Calculated properties

| Formula | Space group | Case | Functional | Calculated band gap [eV] |
|---|---|---|---|---|
| CdZnTe (Cd fraction 0.743) | No. 216 | randomly substituted solid solution | HSE06 | 1.71 |